DFT results

Al-Ni compound AlNi (space group C2/m, No. 12) by MS-B86bl -> density of states within about 0.2 eV of the Fermi level 0.382 states/eV per atom
Ba-Ca-Sn compound BaCa2Sn (space group Cmcm, No. 63), +1.6% biaxial strain in the (001) plane by BEEF-vdW -> density of states within about 0.2 eV of the Fermi level 0.458 states/eV per atom
HoSH (space group P-6m2, No. 187) by WC -> density of states within about 0.2 eV of the Fermi level 1.772 states/eV per atom, mean Fermi velocity 0.255 10⁵ m/s, spin polarisation near the Fermi level -100 %, largest spin moment on one atom 4.005 μB
Ag-In compound AgIn4 (space group I4_1/a, No. 88) by GGA-PBEsol -> density of states within about 0.2 eV of the Fermi level 0.446 states/eV per atom
Ni-Cu-Al compound NiCuAl2 (space group P4/mmm, No. 123) by optB88-vdW -> density of states within about 0.2 eV of the Fermi level 0.235 states/eV per atom, mean Fermi velocity 9.164 10⁵ m/s
Hf3ZrCN2 (space group R3m, No. 160), +4.5% uniaxial strain along [11-20] by LDA -> density of states within about 0.2 eV of the Fermi level 0.418 states/eV per atom
TeS (space group P6_3/mmc, No. 194) by r²SCAN -> density of states within about 0.2 eV of the Fermi level 0.603 states/eV per atom, mean Fermi velocity 7.284 10⁵ m/s, energy relative to the P1 structure 405.6 meV/atom
Zr-Ag-Ni-In compound Zr2AgNi3In2 (space group P-4m2, No. 115), -3% uniaxial strain along [001] by SOGGA11 -> density of states within about 0.2 eV of the Fermi level 0.733 states/eV per atom, uniaxial stress, positive in tension -1.650 GPa